Computed values

Task: estimate the DFT (r2SCAN) result for Zr4C3N in Pm-3m.
Answer: elastic shear modulus 184 GPa and elastic modulus 440 GPa